r²SCAN run on B4PAs2Sb (R3m), neutral arsenic vacancy defect (v(As)) (site 1 of 2), vs. pure elements, 32 atoms/cell (remark: doubtful: the cell, or its vacuum, may be too small for this result) finished: E_f = 4.19 eV
r²SCAN run on BeV2O6 (C2), neutral beryllium self-interstitial (Be(i)), vs. pure elements, 36 atoms/cell finished: E_f = -3.30 eV
PBEsol run on LiLa2AuO2Se2 (P-4m2), neutral gold vacancy defect (v(Au)), vs. pure elements, 32 atoms/cell finished: E_f = 0.27 eV
HSE06 run on CsPO3 (Pnma), neutral cesium vacancy defect (v(Cs)), vs. pure elements, 40 atoms/cell (remark: doubtful: it includes the strain energy of another functional's geometry) finished: E_f = 6.25 eV
OFR2 run on Zr2Ti3NbN6 (Pm), neutral Zr-on-Ti antisite (site 1 of 3), 24-atom cell, from the pure elements (remark: doubtful: it includes the strain energy of another functional's geometry) finished: E_f = 0.03 eV
HSE06 run on Mn5Si (P-62m), neutral silicon-on-manganese antisite (Si(Mn)) (next to 10 Mn and 2 Si), Mn-rich case, periodic cell with 36 atoms (remark: doubtful: it includes the strain energy of another functional's geometry) finished: E_f = -12.40 eV
r²SCAN+SOC run on YZr11 (P6/mmm), neutral Zr vacancy (next to 11 Zr), 36-atom cell, Zr-rich (remark: doubtful: it includes the strain energy of another functional's geometry) finished: E_f = 1.17 eV
HSE06+D3(BJ) run on NbTi2Mo2S10 (Cm), neutral sulfur vacancy defect (v(S)) (site 4 of 10), vs. pure elements, 30 atoms/cell (remark: doubtful: it includes the strain energy of another functional's geometry) finished: E_f = 2.60 eV
PBEsol run on ScPt12Sn3 (P4/mmm), neutral tin vacancy defect (v(Sn)) (site 2 of 2), vs. pure elements, 32 atoms/cell finished: E_f = 2.76 eV
MACE-MPA-0 (machine-learned potential) run on YMnCo4 (F-43m), neutral yttrium vacancy defect (v(Y)), vs. pure elements, 24 atoms/cell finished: E_f = 3.56 eV
r²SCAN+SOC run on Y8CSe3S4 (R-3m), neutral S vacancy (site 2 of 2), 32-atom cell, from the pure elements (remark: doubtful: it includes the strain energy of another functional's geometry) finished: E_f = 4.84 eV
r²SCAN+D3(BJ) run on Ca2ScRh7P3 (I-4m2), neutral phosphorus vacancy defect (v(P)) (5-fold site), vs. pure elements, 26 atoms/cell finished: E_f = 4.36 eV
PBEsol run on Ag3MnP2O8 (P-1), neutral phosphorus vacancy defect (v(P)), vs. pure elements, 42 atoms/cell (remark: doubtful: the cell isn't fully relaxed) finished: E_f = 8.77 eV
rev-vdW-DF2 run on Ni3Cu3Sn2 (Pmmm), neutral nickel vacancy defect (v(Ni)) (next to 6 Cu, 2 Ni and 4 Sn), vs. pure elements, 32 atoms/cell (remark: doubtful: it includes the strain energy of another functional's geometry) finished: E_f = 0.54 eV
GAM run on Ta5Si3N (P6_3/mcm), neutral tantalum vacancy defect (v(Ta)) (17-fold site), vs. pure elements, 36 atoms/cell (remark: doubtful: it includes the strain energy of another functional's geometry) finished: E_f = 4.24 eV
HSE06 run on Mg3Zn8Ga (Cm), neutral zinc vacancy defect (v(Zn)) (site 2 of 4), vs. pure elements, 36 atoms/cell (remark: doubtful: it includes the strain energy of another functional's geometry) finished: E_f = 0.17 eV